DFT results

At the LAK on r2SCAN geometries level, an In atom (bonded to 6 O; 4.00 Å from the defect) at interstitial H (charge +1; as a hydroxyl; nearest metals Zn at 2.4 Å, In at 2.5 Å, In at 2.6 Å, In at 2.7 Å and Zn at 2.8 Å) in amorphous In-Zn oxide (In:Zn = 2:1) (remark: such values missed their lab check, which had only other elements; a learned potential made the glass) shows a C_Q(¹¹⁵In) of 140 MHz. At the HSE06 on r2SCAN geometries level, an In atom (bonded to 6 O at 2.09 to 2.43 Å) in amorphous In-Zn oxide (In:Zn = 5:1) (defect-free, quenched sample 4) (remark: such values missed their lab check, which had only other elements; a learned potential made the glass) shows a C_Q(¹¹⁵In) of 103 MHz. At the r²SCAN level, an In atom (bonded to 5 O; to 6 O without the defect; 3.63 Å from the defect) at interstitial H (charge -1; as H on metal; nearest metals In at 1.8 Å, In at 2.0 Å, In at 3.0 Å, In at 3.4 Å and Ga at 3.5 Å) in amorphous In-Ga oxide (In:Ga = 2:1) (remark: such values missed their lab check, which had only other elements; a learned potential made the glass; usually not the lowest form at this charge; includes a lasting rearrangement of the glass) shows a C_Q(¹¹⁵In) of 330 MHz and a η (EFG) of 0.82. According to HSE06 on r2SCAN geometries, an In atom (bonded to 6 O; 3.80 Å from the defect) at an O vacancy holding two H (charge +2; as one H on metal and a hydroxyl; the missing O was bonded to 2 In and 1 Ga; nearest metals In at 2.0 Å, In at 2.1 Å, Ga at 2.8 Å, Ga at 3.0 Å and Ga at 3.4 Å) in a-In–Ga–Zn–O with cation ratio In:Ga:Zn = 3:2:1 (remark: such values missed their lab check, which had only other elements; a learned potential made the glass) has a C_Q(¹¹⁵In) of -132 MHz.